DFT results

r2SCAN meta-GGA run on ZrPtIn5 [P4/mmm], Cu substituting for Pt, 1 in 4 (remark: doubtful) finished: substitution energy E_sub = 1.78 eV
PET-OMAD-S (machine-learned potential) run on L12 VIr₃, Cd substituting for vanadium (Cd_V), substitution level 1/8 finished: substitution energy E_sub = 2.42 eV
HSE06 hybrid DFT run on Al7 Ni1 [No. 225], Co substituting for Ni (Co_Ni), substitution level 1/4 finished: substitution energy E_sub = 1.01 eV
SevenNet-0 (machine-learned potential) run on Pt2 Rh1 [No. 139], Ni substituting for Rh (Ni_Rh), substitution level 1/9 finished: substitution energy E_sub = -0.19 eV
HSE06 hybrid DFT run on As1 Ga3 P2 [No. 156], Sn substituting for Ga (Sn_Ga) (site 2 of 6), substitution level 1/24 (remark: doubtful: it includes the strain energy of another functional's geometry) finished: substitution energy E_sub = 2.02 eV
BLYP run on Ir1 Mo1 V2 [No. 225], W substituting for vanadium (W_V), substitution level 1/16 (remark: doubtful: it includes the strain energy of another functional's geometry) finished: substitution energy E_sub = 1.02 eV
DFT-LDA run on AgCuAl3 [P-3m1], Pd substituting for Ag, 1 in 8 (remark: doubtful: it includes the strain energy of another functional's geometry) finished: substitution energy E_sub = -2.14 eV
MACE-MPA-0 (machine-learned potential) run on zinc-blende InP [F-43m], Ta substituting for In, 1 in 16 finished: substitution energy E_sub = 0.87 eV
HSE06 hybrid DFT run on Sn1 Ti3 [No. 221], Be substituting for Sn (Be_Sn), substitution level 1/8 finished: substitution energy E_sub = 1.69 eV
HSE06 hybrid DFT run on Ag3 Al2 La1 [No. 191], In substituting for Al (In_Al), substitution level 1/12 (remark: doubtful: it includes the strain energy of another functional's geometry) finished: substitution energy E_sub = 0.20 eV
HSE06 hybrid DFT run on CrAl5 [C2/c], Mn substituting for Cr, 1 in 6 (remark: doubtful) finished: substitution energy E_sub = -3.57 eV
r2SCAN+rVV10 run on ordered PbS₀.₇₅Se₀.₂₅ [No. 65], Sn substituting for Pb (Sn_Pb) (next to 5 S and 1 Se), substitution level 1/16 finished: substitution energy E_sub = 0.54 eV
HSE06 hybrid DFT run on hexagonal ZnTe [No. 186], Bi substituting for Zn (Bi_Zn), substitution level 1/18 finished: substitution energy E_sub = 3.02 eV
DFT (PBEsol) run on Ge1 O8 Zr3 [No. 121], Pb substituting for Ge (Pb_Ge), substitution level 1/4 finished: substitution energy E_sub = 3.62 eV
r2SCAN meta-GGA run on CsCl-type CoSi, Mn substituting for Co (Mn_Co), substitution level 1/16 finished: substitution energy E_sub = -0.24 eV
r2SCAN meta-GGA run on Cl4 In2 Rb1 Tl1 [No. 10], Cs substituting for Rb (Cs_Rb), substitution level 1/4 (remark: doubtful: the cells may differ in a second way, such as a distortion that only some of them made, so their differences needn't come from the stated change) finished: substitution energy E_sub = -0.13 eV